Computed values

- PtZnSr2O6 (R-3, rhombohedral): r2SCAN meta-GGA (remark: without LO-TO splitting) top optical phonon 692 cm-1
- CuAgPSe4 (I-4, tetragonal), evaluated at temperature T = 300 K: r2SCAN+rVV10 (remark: metallic, and in good metals electrons carry most of the heat; the lattice part leaves out scattering by electrons, so may be too high) lattice thermal conductivity 0.83 W/(m K), isotopically pure lattice thermal conductivity 0.83 W/(m K), lattice thermal conductivity in 100 nm grains 0.68 W/(m K), lattice thermal diffusivity 0.52 mm²/s, isochoric heat capacity 1.59 MJ/(m³ K), heat capacity weighted anharmonic linewidth percent of frequency 4.9